When the Bi_Ge defect in Ge₂SnTe₄ [P-1] (1 in every 10 substituted) is calculated with LDA (remark: doubtful: it includes the strain energy of another functional's geometry), the substitution energy is -0.12 eV.
We ran MS1 on the (1 1 0) facet of ordered W₀.₂₅Mo₀.₇₅ [Fm-3m] (4.4 Å slab) (remark: doubtful: it includes the strain energy of another functional's geometry) and found that its surface energy is 3.04 J/m2.
When La substituting for Sr in Sr2MgAg [Fm-3m] (1 in 16) is calculated with PBEsol, the substitution energy is -0.06 eV.
When the sodium magnesium zirconium selenide Na₂MgZrSe₄ [P2/m] is calculated with r2SCAN, the lattice constant a is 6.815 Å, the lattice constant b is 3.931 Å and the lattice constant c is 7.220 Å.
When the Cl_F defect in hafnium vanadium fluoride HfVF₆ [Fm-3m] (16.7% Cl-doped) is calculated with optB88-vdW, the net spin moment of the cell is 3 μB and the largest spin moment on one atom is 2.687 μB.
When the Hᵢ⁰ defect in intermetallic Zr₃PdAu₂Zn₃ [P-62m] (27-site supercell, all Δμ = 0 relative to the elemental phases) is calculated with BEEF-vdW (remark: doubtful: it includes the strain energy of another functional's geometry), the formation energy is 0.27 eV.
We ran r²SCAN+SOC on Ti₃VC₂Sb₂ [P3m1] and found that its calculated band gap is 0.00 eV.
We ran PBEsol on the (11-20) facet of ordered AlP₀.₅As₀.₅ [R-3m] (9.0 Å slab) and found that its work function is 4.72 eV.
We ran BEEF-vdW on Mn2Co4SiGe [P4/mmm] (remark: doubtful: it includes the strain energy of another functional's geometry) and found that its energy of mixing from MnCo2Si and MnCo2Ge in the Fm-3m structure is 1.733 meV/atom.
We ran r2SCAN on a (100)-cut slab of Al₂BP₃ (thickness t ≈ 7 Å (ordered-cell indices)) and found that its ionization potential is 5.79 eV.
When the Pb_Ti defect in strontium titanium fluoride SrTiF₅ [C2/c] (1 in every 4 substituted) is calculated with HSE06 (remark: doubtful: the run may have ended in a false, metastable or unconverged electronic or spin state), the calculated gap between filled and empty levels is 0.124 eV.
We ran BEEF-vdW on the (010) surface of CuBSSe [Cc] (3.6 Å film) and found that its ionization potential is 5.80 eV.